r2SCAN+rVV10//rev-vdW-DF2 gives the reaction Ir(MeCp)(chd)* → Ir(cyclo[C(CH2)CHCHCHCH])(chd)* + H* on Ir(211) precovered with 7.7 NH per nm² (1.82 nm² cell, chd: 1,3-cyclohexadiene) (remark: the same calculation in rev-vdW-DF2 missed its lab check on clean surfaces' barriers; it binds differently on the clean surface) a change in transition-state energy from the clean surface, with both energies relative to the gas of 2.70 eV. RPBE//rev-vdW-DF2 predicts that (CH₃)₂NNH₂* → CH₃N(CH₂)NH₂* + H* on Mo(110) precovered with 10.7 NH/nm² (cell cross-section 1.12 nm^2) (remark: it binds differently on the clean surface) has a change in transition-state energy from the clean surface, with both energies relative to the gas of 1.78 eV. r2SCAN+rVV10//rev-vdW-DF2 gives the reaction Rh(acac)(cod)* → Rh(CH3C(O)CHC(CH2)O)(cod)* + H* on Rh(211) precovered with 7.9 O per nm² (1.78 nm² cell, acac: acetylacetonate, cod: 1,5-cyclooctadiene) (remark: the same calculation in rev-vdW-DF2 missed its lab check on clean surfaces' barriers; the clean surface was searched harder than the layer; the slab's lower magnetic state isn't used; it binds differently on the clean surface) a change in transition-state energy from the clean surface, with both energies relative to the gas of 3.25 eV.